Calculated properties

crystal & case & method & remark & Ta 4f7/2 binding energy (referenced to the Fermi level, calibrated to one measured line) [eV] \\
\hline
bare cubic TaN(100), distorted & surface Ta atom (bonded to 5 N, and to Cl of the adsorbate; 0.6 Å below the adsorbate-free surface's top heavy atom; one of 4 alike) beside reacted SiCl4 (split into Si (on N) and 4 × Cl (on Ta)), coverage 0.65 per nm² & RPBE ΔSCF on r2SCAN+rVV10 geometries & its lab check passed, but had no case like this; the thin slab distorts; the surface is metastable, as it has a lower form; the slab is probably too thin, so it may be 0.4 eV off; its calibration, in a metal, may not carry over; other products may be lower & 23.81 \\